Computed values

DFT-r2SCAN gives tetragonal Li2CN2 (I4/mmm) a computed minimum vertical gap between the valence and conduction bands of 4.06 eV.
DFT-r2SCAN gives cubic Ca2La2Sn3 (I213) a ρ of 5.16 g/cm^3, a cohesive energy (E_coh) of 3.87 eV/atom and a total DOS at the Fermi energy of 0.80 per eV per atom.
DFT-HSE06 gives triclinic CaCdP8 (P1) a computed minimum vertical gap between the valence and conduction bands of 1.44 eV.
r²SCAN+U+rVV10 gives triclinic TiCl3 (P-1) a net spin moment of 0.00 Bohr magnetons per atom.
DFT-r2SCAN predicts that monoclinic CsLiF2 (C2/c) has a ρ of 4.16 g/cm^3 and a cohesive energy (E_coh) of 4.01 eV/atom.
r²SCAN+U gives rhombohedral LiCoFe4O8 (R3m) a volume per atom of 10.3 Å3/atom.
DFT-r2SCAN gives tetragonal DyMo2Al4 (I4/mmm) (remark: 4f levels left out) a computed E_gap of 0.00 eV.
r²SCAN+rVV10 predicts that rhombohedral KYSe2 (R-3m) has a volume per atom of 28.6 Å3/atom.
r²SCAN+rVV10 predicts that monoclinic Ni2PdBr6 (P2/m) has a ρ of 5.23 g/cm^3, an energy above the convex hull of competing phases of 21 meV atom⁻¹ and a cohesive energy (E_coh) of 3.15 eV/atom.
In the lab, FeB (orthorhombic, Pnma) shows a formation enthalpy of -0.369 eV/atom. DFT-PBE gives cubic FeB (Pm-3m) an E_form of -0.10 eV/atom.
r²SCAN+rVV10 gives trigonal GaZrTe (P-3m1) an energy above the convex hull of competing phases of 49 meV atom⁻¹.
r²SCAN+rVV10 predicts that triclinic Na2Nb4O7(SeO3)4 (P-1) has a shear modulus of elasticity of 39 GPa and an elastic modulus (E) of 97 GPa.